Calculated properties

Within r2SCAN, IrFeY (Imma) is found to have a mean imaginary part of the interband dielectric function from 800 to 2500 nm of 37.
AuTaTi₂ (P4/mmm) was studied in r2SCAN, where its Vzz(Ti) equals 1.54 ×10²¹ V/m², its EFG asymmetry (Ti) equals 0.00, its magnitude of e²qQ/h at the Ti site equals 9.21 MHz, its maximum titanium nuclear quadrupole resonance (NQR) frequency equals 1.97 MHz, its Vzz(Ta) equals 27.0 ×10²¹ V/m² and its EFG asymmetry (Ta) equals 0.00.
NiHf₂Ge (P2₁/m) was studied in r2SCAN, where its Fermi-level density of states g(EF) in the presence of SOC equals 0.62 per eV per atom.
Within r2SCAN+rVV10, PuPbTl₂Br₈ (P2/m) is found to have a volume per atom of 37 Å³/atom.
KTb(C₂O₄)(SO₄)·H₂O (P2₁/c) was studied in r2SCAN+rVV10, where its conduction-band effective mass along b equals 1.7 m_e, its electron eff. mass (8° off the (100) normal) equals 10 m_e and its electron effective mass along a direction 8° from [001] equals 12 m_e.
Zn₅HfSc₄ (P4/mmm) was studied in r2SCAN, where its bulk modulus equals 90 GPa.
ZnCoKH₆ (P312) was studied in r2SCAN shifted to the HSE06 gap, where its static index of refraction (electronic only) equals 1.86, its electronic dielectric constant equals 3.45, its refractive index n (λ = 589 nm) equals 1.90, its optical anisotropy Δn in the long-wavelength limit equals 0.177, its Δn at 589 nm equals 0.202 and its Abbe number (νd) equals 28.
AuK₂Sb (Cmcm) was studied in r2SCAN+rVV10, where its G equals 9.4 GPa, its E equals 24.5 GPa, its Poisson's coefficient ν equals 0.31, its density equals 5.01 g/cm³, its B equals 20.0 GPa and its universal anisotropy index (5G_V/GR + KV/KR − 6) equals 2.4.